Simulation summary

| Formula | Space group | Case | Method | Remark | Theoretical E_gap [eV] |
|---|---|---|---|---|---|
| OsRuAl4 | C2/m | +3.6% shear strain between [010] and [100] | MS2 | doubtful: the gap is so narrow that the bands may be crossed or inverted | 0.14 |